Calculated properties

P21/c-phase HfO2 with 12.5% of cation sites Y, 6.25% of cation sites Ti and 3.12% of O sites vacant to compensate charge, fully relaxed Hf26Y4Ti2O62 supercell, one special quasi-random structure by LDA (remark: not checked against measurements; the polar phase is strongly distorted) → energy relative to the polar Pca21 phase -23.2 meV per formula unit
tetragonal (P42/nmc) HfO2 with N on 1.56% and F on 1.56% of the anion sites, fully relaxed Hf32O62NF supercell by HSE06 on r²SCAN+rVV10 geometries (remark: the same calculation in r2SCAN+rVV10 missed its lab check) → energy relative to the polar Pca21 phase 81.5 meV per formula unit
antipolar Pbca phase of HfO2 with Sr and Mo substituted on 6.25% and 6.25% of the cation sites, respectively, fully relaxed Hf28Sr2Mo2O64 supercell, one special quasi-random structure by r²SCAN+rVV10 (remark: not checked against measurements) → energy relative to the polar Pca21 phase -14.8 meV per formula unit
monoclinic Hf0.5Zr0.5O2, space group P21/c, doped with chromium (12.5% of cation sites) and containing 3.12% compensating oxygen vacancies, fully relaxed Hf14Zr14Cr4O62 supercell, one special quasi-random structure by r²SCAN (remark: not checked against measurements) → energy relative to the polar Pca21 phase -58.7 meV per formula unit